Within r2SCAN+rVV10, KCeSeS (space group R3m) is found to have a VBM offset between the two spin channels of 1.78 eV and an opposite-spin CBM relative to the overall CBM of 0.29 eV.

Li3V2O4F2 (space group P21/m) was studied in r2SCAN+U, where its VBM offset between the two spin channels equals 2.48 eV and its opposite-spin CBM relative to the overall CBM equals 0.70 eV.

Rb2CuMnS4 (space group Fddd) was studied in r2SCAN+rVV10, where its VBM offset between the two spin channels equals 0.19 eV and its opposite-spin CBM relative to the overall CBM equals 1.02 eV.

Li2MnF6 (space group P-3m1) was studied in r2SCAN+U, where its VBM offset between the two spin channels equals 0.50 eV and its opposite-spin CBM relative to the overall CBM equals 0.75 eV.

RbKF3 (space group Imma) was studied in DFT (r2SCAN), where its VBM offset between the two spin channels equals 0.00 eV and its opposite-spin CBM relative to the overall CBM equals 5.19 eV.

Within DFT (r2SCAN), BaNiUS3 (space group Cmcm) is found to have a VBM offset between the two spin channels of 0.46 eV and an opposite-spin CBM relative to the overall CBM of 0.23 eV.

Within DFT (r2SCAN), Ba2Ag2F7 (space group C2/m) is found to have a VBM offset between the two spin channels of 0.25 eV and an opposite-spin CBM relative to the overall CBM of 3.12 eV.

MnFe5(PO4)6 (space group P1) was studied in r2SCAN+U, where its VBM offset between the two spin channels equals 0.72 eV and its opposite-spin CBM relative to the overall CBM equals 0.05 eV.

Within r2SCAN+U, LiPuBr5 (space group C2/c) is found to have a VBM offset between the two spin channels of 0.14 eV and an opposite-spin CBM relative to the overall CBM of 1.26 eV.

Within r2SCAN+U+rVV10, CrI2Cl (space group C2/m) is found to have a VBM offset between the two spin channels of 0.13 eV and an opposite-spin CBM relative to the overall CBM of 1.47 eV.

Cs2KTiF6 (space group Immm) was studied in r2SCAN+U, where its VBM offset between the two spin channels equals 4.63 eV and its opposite-spin CBM relative to the overall CBM equals 0.64 eV.

Within r2SCAN+U, Cr4OF11 (space group P2) is found to have a VBM offset between the two spin channels of 2.04 eV and an opposite-spin CBM relative to the overall CBM of 2.33 eV.

AmCl4 (space group P-1) was studied in r2SCAN+rVV10, where its VBM offset between the two spin channels equals 1.51 eV and its opposite-spin CBM relative to the overall CBM equals 1.21 eV.

MgNiBr4 (space group R-3m) was studied in r2SCAN+U+rVV10, where its VBM offset between the two spin channels equals 0.24 eV and its opposite-spin CBM relative to the overall CBM equals 2.25 eV.

K2Cr2PuS6 (space group C2/m) was studied in DFT (r2SCAN), where its VBM offset between the two spin channels equals 0.67 eV and its opposite-spin CBM relative to the overall CBM equals 1.23 eV.

Within r2SCAN+U, V4OF11 (space group P1) is found to have a VBM offset between the two spin channels of 3.16 eV and an opposite-spin CBM relative to the overall CBM of 1.16 eV.